Computed values

Formula & Space group & Case & observed & Method & Remark & Electron band mass [m₀] \\
\hline
MnTiO3 & R3c & at 2 GPa & - & r2SCAN & doubtful & 2.59 \\
B1 RbBr & - & - & - & GLLB-SC & - & 0.43 \\
trigonal ordered Hf0.5Zr0.5S2 & P-3m1 & -2.4% uniaxial strain along [1-100], other dimensions held & - & LDA (VWN) & - & 0.45 \\
ordered MoS0.5Se1.5 & - & sheet & - & r2SCAN & - & 0.50 \\
B2NP & Amm2 & - & - & optB88-vdW & - & 0.48 \\
orthorhombic Pb3F5Br & Cmc2_1 & at 4.5 GPa & - & PBEsol & doubtful & 0.83 \\
orthorhombic SnWO5 & Pmn2_1 & - & - & PBEsol & - & 0.72 \\
TiO2-II & - & -1.5% biaxial strain in the (010) plane & unstrained TiO2 (anatase, I41/amd): electron mass 1 m_e (smallest effective mass, slightly oxygen-deficient) & PBE & doubtful & 2.09 \\
trigonal Li2SnF6 & P-31m & -0.5% uniaxial strain along [11-20] & - & r2SCAN & - & 0.79 \\
monoclinic MgCdZn2O4 & Pm & +3% shear strain between [100] and [010] & - & r2SCAN & - & 0.22 \\
tetragonal Ba2SrTi3O9 & P4/mmm & -1.5% uniaxial strain along [100] & - & r2SCAN & - & 0.64 \\
barium monoferrite (BaFe2S4) & I4/m & +2.4% biaxial strain in the (001) plane, other dimensions held & - & r2SCAN+rVV10 & doubtful & 2.86 \\
defect chalcopyrite ZnGa2S4 & I-4 & -1% biaxial strain in the (001) plane & - & AM05 & - & 0.23 \\
orthorhombic MgSiN2 & Pna2_1 & - & - & PBEsol & - & 0.36 \\
orthorhombic Al3P2As & Pmm2 & +2.4% shear strain between [001] and [100] & - & PBEsol & - & 0.30 \\
orthorhombic TiSnO4 & Pnc2 & -1.6% uniaxial strain along [010] & - & PBEsol & - & 0.97 \\
rhombohedral LiBiO3 & R-3c & at 5 GPa & - & revTPSS & - & 0.50 \\
CuNbO3 & R-3 & - & - & mBJ & doubtful & 3.05 \\
tetragonal ordered Rb0.5Li0.5H & P4/mmm & - & - & TPSS & - & 0.59 \\
14H-SiC & P3m1 & - & SiC (phase not stated): electron mass 0.6 m_e & GFN1-xTB (tight binding) & - & 0.62 \\
orthorhombic CaPbHf2O6 & Amm2 & - & - & mBJ & doubtful & 1.37 \\
orthorhombic Cd2HfO4 & Pbam & - & - & r2SCAN & - & 0.27 \\
orthorhombic AlBAs2 & I2_12_12_1 & -3% uniaxial strain along [001], other dimensions held & - & LAK & - & 0.38 \\
ordered Ge0.5Sn0.5I2 & - & sheet, +0.75% biaxial strain in its plane & - & PBE & - & 0.26 \\
Na2LiS3 & Amm2 & +2% biaxial strain in the (001) plane, other dimensions held & - & RPBE & - & 0.38 \\
cubic ordered NaBr0.75Cl0.25 & Pm-3m & - & - & BLYP & - & 0.36 \\
trigonal ScAlB2N4 & P3m1 & - & - & r2SCAN & - & 1.25 \\
tetragonal Ba2ZrTiO6 & P4/mmm & - & - & PBEsol & doubtful & 0.67 \\
trigonal MgPbSe2 & P3m1 & - & - & LDA & - & 0.38 \\
Mg2Zn3O5 & Imm2 & - & - & PBEsol & - & 0.24 \\
cubic TiSiO4 & F-43m & started as F-43m & - & PBEsol & - & 3.57 \\
orthorhombic Al2ZrO5 & Cmcm & +3% biaxial strain in the (001) plane, other dimensions held & - & PBEsol & - & 0.45 \\